Computed values

- TlHg2AlCl4 in P1: r2SCAN+rVV10 V_zz(Tl) -16.0 ×10²¹ V/m², (V_xx − V_yy)/V_zz at the Tl site 0.56, V_zz(Al) 0.56 ×10²¹ V/m², (V_xx − V_yy)/V_zz at the Al site 0.50, modulus of the aluminum nuclear quadrupole coupling e²Qq/h 1.99 MHz, max. NQR freq. (Al) 0.571 MHz
- RbNa2VO4 in I-42m: r2SCAN shortest V–O bond length 1.72 Å, shortest Na–O bond length 2.32 Å, shortest Rb–O bond length 2.87 Å
- YRuBN in P4/nmm: r2SCAN average partial charge on yttrium by Bader partitioning 1.96 e, average partial charge on ruthenium by Bader partitioning -0.32 e, average partial charge on boron by Bader partitioning 0.48 e, average partial charge on nitrogen by Bader partitioning -2.13 e
- Ag5SF4 in I4/m: r2SCAN Re(ε) at 633 nm 2.9, imaginary part of the dielectric function at 633 nm 1.9
- Nb2PtSe6 in C2/m: r2SCAN+rVV10 (ρλ)_max (worst transport axis) 109 ×10⁻¹⁶ Ω m²
- C4H12CuN2O4 in P21/c: r2SCAN+rVV10 calculated minimum direct energy gap 2.39 eV
- CaScSb in I4/mmm: r2SCAN+rVV10 Re(ε) at 633 nm 7.9, imaginary part of the dielectric function at 633 nm 3.9
- Ti2V2C3 in C2/m: r2SCAN interband part of Im ε(ω) at a photon energy of 3 eV 13, interband part of Im ε(ω) at a photon energy of 5 eV 12
- RbYbCl3 in P63/mmc: r2SCAN+rVV10 m*_DOS (electrons) 0.55 m_0, effective DOS N_c (T = 300 K) 1e+19 cm⁻³, energy separation to the next conduction band 0.69 eV, hole effective mass 47 m_0, valence-band density-of-states effective mass 36 m_0, VB effective density of states at 300 K 5.4e+21 cm⁻³
- ordered BaZnSn0.5Si0.5 in P-6m2: r2SCAN V/N 29 Å³ per atom
- Li4Mn3Cr(PO4)4 in Pm: r2SCAN+U shortest P–O bond length 1.52 Å, shortest Cr–O bond length 2.04 Å, shortest Li–O bond length 2.09 Å, shortest Mn–O bond length 2.12 Å
- Li2HgSiO4 in I-42m: r2SCAN r2SCAN band gap without spin-orbit coupling 1.70 eV